First-principles data

At the B2GP-PLYP-D3(BJ)//ωB97X-D3(BJ) level, the dissociative (e,2e) ionization of gas-phase FeH(CO)<sub>4</sub> to CO⁺ and neutral FeH(CO)<sub>3</sub> (remark: not checked against measurements) shows a thermochemical threshold energy at 0 K of 16.02 eV.
According to r2SCAN-D4//rev-vdW-DF2, solid Al(iPr-amd)3 (molecular crystal, space group R3, 1 formula unit per primitive cell, hypothetical packing copied from the In analogue, an ordered model of a disordered crystal) (remark: the same calculation in rev-vdW-DF2 missed its lab check on differences between like compounds; melting and decomposition are ignored; this method overstates metal-organics' vapor pressures, on average over tenfold) has a log10 of the vapor pressure in Pa (25 °C) of -2.9, a log10 of the vapor pressure in Pa (125 °C) of 2.5, a log10 of the vapor pressure in Pa (175 °C) of 4.3, a log10 of the vapor pressure in Pa (225 °C) of 5.7 and a sublimation temperature at a vapor pressure of 1 Torr of 389 K.
According to DD-r2SCAN, H in an interstitial position adjacent to Be replacing Si (H<sub>i</sub>–Be<sub>Si</sub>) in 4H-SiC (P6<sub>3</sub>mc) (at the k site of the Si sublattice, magnetization 1 μB (charge state 0) and 0 μB (charge state -1), metastable geometry in charge state -1) (remark: such barriers missed their lab check, and real ones can be far lower) has a classical capture barrier from the configuration-coordinate curves (electron capture at charge 0) of 2.21 eV.
At the DFT (PBEsol) level, the band of the bend of OH bonded to Ge and Hf (the lower in wavenumber of 2 such; one mode per cell) at the reacting site after the step O-H* + HfCl4 → O-HfCl3* + HCl on Ge(100)-2×1 saturated with one OH and one H per dimer (OH groups aligned on one side of the row) (1.3 nm² surface cell) (remark: not checked against measurements; the product may have lower forms) shows an infrared intensity (per cell, field normal to the surface) of 0.8 km/mol.
At the rev-vdW-DF2//r2SCAN+rVV10 level, the reaction Si* + CH3COOH(g) → Si(CH3COO)* + H* (on O) at a top Si atom (originally bonded to 4 O) on amorphous SiO<sub>2</sub> at a free-OH density of 1.4 nm⁻² (1.45 nm² supercell) (remark: not checked against measurements; one patch of a glass that a learned potential made; the site is in a strained three-membered ring; the surface is metastable, as it has a lower form) shows a reaction energy of the ligand's uptake of -1.60 eV.
According to PBEsol + non-self-consistent spin-orbit coupling on rescaled r2SCAN geometries, a free-standing 0.74 nm diameter [010] nanowire of IrSi (Pnma) (10 atoms per repeat, as Ir5Si5) (remark: functionals differ widely on its moments; its moments gain little, and may vanish with more k-points) has a density of states at the Fermi level of 0.511 states/(eV atom).
At the PBEsol ΔSCF on r2SCAN+rVV10 geometries level, a surface Ru atom (bonded to H and 9 Ru; 1.2 Å below the adsorbate-free surface's top heavy atom; one of 2 alike) beside intact adsorbed SiMe3(NEt2) on Ru(0001) with one hcp-bound O atom per four top-layer Ru atoms (2×2 periodicity) (adsorbed at a surface density of 0.99 × 10¹⁴ per cm²) (remark: its lab check passed, but had no case like this) shows a core-level Ru 3d5/2 binding energy (from the Fermi level, calibrated to one measured line) of 279.60 eV and a core-level Ru 3d5/2 binding-energy shift (relative to the substrate's own line) of -0.39 eV.
At the r2SCAN meta-GGA level, 3C-SiC:Sn (F-43m, [Sn] = 3.0×10²¹ cm⁻³, 6.25% of C sites) (neutral dopants in a periodic supercell, undoped r2SCAN lattice parameters, without SOC) (remark: not checked against measurements) shows a theoretical band gap of the undoped host of 1.720 eV.
According to r2SCAN+rVV10, the reaction Ru(tmm)(CO)3 → C7H5O3Ru* + H* (by C-H scission; Ru(tmm)(CO)3 = tricarbonyl(trimethylenemethane)ruthenium) at a full inhibitor layer of trimethoxy(propyl)silane (bound by Si(nPr)(OMe)3 → SiC5H13O2* + CH2O* + ½ H2; 2.0 per nm²) on bare Mo(110) surface (surface cell area 1.54 nm²) (remark: an unconfirmed saddle) has a reacting C-H distance at the transition state of 1.56 Å, a reacting H-Mo distance at the transition state of 1.73 Å and a reacting C-Mo distance at the transition state of 2.23 Å.
At the ωB97M-V/SMD//B3LYP-D4 level, the aqueous cleavage of the Si-N bond of Si(NHSiH3)F2-NHSiH3 (a cluster model of silicon nitride) by acid hydrolysis with H3O⁺ (3 further explicit waters, etchant at 1 mol/L, associative path) (remark: this method missed its lab check; ωB97M-V's Si-N barriers are far below those from measured etch rates) shows a gas-phase electronic part of the Gibbs energy barrier at 25 °C of -49.6 kJ/mol, a continuum solvation part of the Gibbs energy barrier at 25 °C of 47.3 kJ/mol, a zero-point part of the Gibbs energy barrier at 25 °C of 8.3 kJ/mol, a thermal enthalpy part of the Gibbs energy barrier at 25 °C of 0.3 kJ/mol and an entropic (-TΔS) part of the Gibbs energy barrier at 25 °C of 52.8 kJ/mol.
According to a collision-limit estimate on CCSD(T)//PBE0-D3(BJ), the gas-phase reaction TeH(OSiMe3) → TeH + OSiMe3 (remark: not checked against measurements; spin-orbit coupling is treated only roughly) has a log10 of an upper bound on the high-pressure rate constant in s⁻¹ (200 °C) of -11.7, a log10 of an upper bound on the high-pressure rate constant in s⁻¹ (300 °C) of -6.6 and a log10 of an upper bound on the high-pressure rate constant in s⁻¹ (400 °C) of -3.0.
At the HSE06 on r2SCAN geometries level, an O atom (bonded to 2 In and 1 Ga; 2.91 Å from the defect) at an O vacancy holding two H (charge 0; as two H on metals; the missing O was bonded to 1 In and 2 Ga; nearest metals Ga at 1.9 Å, Ga at 2.0 Å, In at 2.3 Å, In at 3.2 Å and Ga at 3.2 Å) in amorphous In-Ga oxide (In:Ga = 3:1) (remark: such values missed their lab check; a learned potential made the glass) shows a quadrupole coupling C_Q of ¹⁷O of 5.04 MHz.